DFT results

Calculations on Mo on one Ru site paired with F displaced from the center of a second, vacant Ru site in ruthenium (space group P63/mmc, #194) (96-site supercell) with DFT-r2SCAN (remark: this method missed its lab check on indium's pairs in Cu and Ag; may include binding to the vacancy beside F; the interaction reaches far, so further shells and periodic images may matter) yield an E_bind for the most energetically favourable geometry found (positive if bound) of 0.458 eV.

With LDA on r2SCAN+rVV10 geometries, we obtain for a zero-bias MIM junction of FE Hf0.5Zr0.5O2(001) (Pca2_1) with W(110) on both sides (8 cation planes thick, ordered alloy, bcc W strained to fit the film, abrupt single-domain model, polarization counted from cubic fluorite, with Hf in place of all the outermost cations at its top interface, polarized toward the top interface) (remark: not checked against measurements) a change in electron barrier height at the top interface relative to the stoichiometric interface of -0.05 eV.